Simulation summary

optB88-vdW//rev-vdW-DF2 run on fragmentation of adsorbed SiH3SiH2SiH2 into SiH2SiH2 and SiH3 adspecies on Si-terminated Mo3Si(110) (remark: not checked against measurements; an adsorbate has partly split) finished: reaction energy relative to isolated adsorbed species, without coadsorbate interactions = -0.79 eV
rev-vdW-DF2 run on reaction Hf(N(CH3)2)2(NH3)* → Hf(N(CH3)2)2(NH2)* + H* on Hf/N-terminated HfN(100) (remark: this method puts whole depositions too far uphill; the program warned about an electronic state) finished: reaction energy relative to isolated adsorbed species, without coadsorbate interactions = -0.78 eV